Calculated properties

Within LDA, bcc Fe [Im-3m, #229] is found to have a net moment of 2.11 μB per atom. Experiment gives Fe (Im-3m) a saturation moment per atom of 2.2 μB (bcc). RuIr2Co2 [I4/mmm] was studied in r2SCAN+rVV10, where its net moment equals 0.81 μB per atom. Within revTPSS, FeCo3 [Cmmm, #65] ((001)-plane biaxial strain: +2.4%, cell clamped out of plane) is found to have a net moment of 1.92 μB per atom. Within PBEsol+U, CaFeSi2O6 [C2/c, #15] ([001] axis strained by -2.25%, remaining dimensions unchanged) is found to have a net moment of 0.40 μB per atom. Within LDA (VWN), Co2PtNi2 [R3m, #160] ((0001) plane strained biaxially by +2.4%) is found to have a net moment of 0.99 μB per atom. Within PBEsol, Co4InBi [P-6m2, #187] is found to have a net moment of 0.62 μB per atom. TmP [Fm-3m] was studied in r2SCAN+D4 (remark: not the ground state), where its net moment equals 0.92 μB per atom. Within PBEsol, Cr3Mn3Zn2C2 [P4mm, #99] is found to have a net moment of 0.50 μB per atom. SrBaRhO4 [I4mm, #107] ((001)-plane biaxial strain: +2.4%, cell clamped out of plane) was studied in PBE (remark: doubtful), where its net moment equals 0.14 μB per atom. Within PBEsol, Cr2As [P4/nmm] (remark: doubtful) is found to have a net moment of 0.00 μB per atom. MnFe5 [P-3m1] (+1.5% biaxial strain in the (0001) plane, other dimensions held) was studied in LDA, where its net moment equals 1.84 μB per atom. Within PBE, Mn3Co3AsSbP [P-6, #174] (pressurized to 7.5 GPa) is found to have a net moment of 1.04 μB per atom. Within PBE, Li2MnFeO4 [I-4m2] (-1% uniaxial strain along [110]) is found to have a net moment of 1.00 μB per atom. Within HSE06, an isolated sheet of NiClI (biaxial strain ε∥ = -1.2%) (remark: doubtful) is found to have a net moment of 0.67 μB per atom. Within PBE, Mo4Mn2Ru7 [R-3m, #166] is found to have a net moment of 0.00 μB per atom. VZr [Pm-3m, #221] (+2.4% [001] uniaxial strain) was studied in PBEsol+SOC, where its net moment equals 0.00 μB per atom.